## (100)-oriented InGa2PSb2 surface (space group I-4m2, tetragonal), 6.4 Å slab
PBEsol+D3(BJ) results
remark: doubtful
work function φ: 4.6 eV

## MoSSe (space group P-3m1), sheet, 3 layers
r²SCAN+D3(BJ) results
cleaving energy: 0.5 J/m²

## Ru2RhPt (space group P3m1, trigonal), cobalt on the ruthenium site (next to 3 Pt and 9 Ru), 25% Co doping
GGA-PBEsol results
unit cell dimension a: 2.692 Å
unit-cell parameter c: 17.23 Å
⟨d⟩ from the doped site to its 12 NNs: 2.627 Å
change in cell volume per atom: -2.141 %

## ordered Ta0.5Nb0.5N (space group P-6, hexagonal), hydrogen on the nitrogen site, 1/18 substitution
GGA-PBEsol results
unit cell dimension a: 5.168 Å
unit-cell parameter c: 5.811 Å
⟨d⟩ from the doped site to its 5 NNs: 2.125 Å
change in cell volume per atom: -0.295 %

## FePdSi4 (space group R-3m, rhombohedral)
r²SCAN results
unit cell dimension a: 3.750 Å
unit-cell parameter c: 20.94 Å

## (11-20)-oriented CdHgSSe surface (space group R3m, rhombohedral), 6.5 Å slab
GGA-PBE results
mean nearest-neighbor separation: 2.556 Å
extent of the slab's atomic coordinates along the surface normal: 4.726 Å
minimum interatomic distance: 2.503 Å

## HfTa2Nb3N6 (space group Pm, monoclinic), neutral niobium vacancy defect (site 1 of 3), calculated in a cell of 24 atoms
DFT-LDA results
density of states within about 0.4 eV of the Fermi energy: 0.276 states/eV per atom

## Zr4CN (space group Cmmm)
GGA-PBEsol results
unit cell dimension a: 7.632 Å
b-axis lattice constant: 7.656 Å
unit-cell parameter c: 3.320 Å
crystal density: 6.691 g/cm³
mean nearest-neighbor separation: 2.264 Å
minimum interatomic distance: 2.260 Å